Simulation summary

Compound  Space group  Case  Method  Remark  Total magnetic moment per cell [μB]
chalcopyrite CuGaSe2  I-42d  Ni substituting for Ga, 1 in 10  HSE06  doubtful: differences from other cells or methods may come from unequal k-meshes, smearings or other settings  3